Task: estimate the r²SCAN result for hydrogen interstitial (H_i) in amorphous In-W oxide with In:W = 14:1 (Fermi level at the conduction band minimum, against ½H2) (remark: a learned potential made the glass; not checked against measurements; single trapped electrons weren't searched, and may be lower in hybrids; some of its traps are shallow in r2SCAN, and may ionise in a larger cell).
Answer: formation energy standard deviation among defect sites, charge -1 0.39 eV

Q: What does rev-vdW-DF2 give for an ordered monolayer of the carboxylic acid C5H10O2 (R-COOH → RCOO* + ½ H2, R = butyl) on bare Al(111) (4.15 molecules per nm², 2 per cell) (remark: this kind of calculation missed its lab check)?
A: The monolayer height, measured from the uncoated surface's highest atom to the molecules' highest atom with H omitted is 6.6 angstrom.